DFT results

Calculations on CdMg<sub>5</sub>Se<sub>6</sub> (space group P31m) with PET-OMAD-S (machine-learned potential) yield an energy of mixing from CdSe and MgSe in the P63mc structure of 2.025 meV/atom.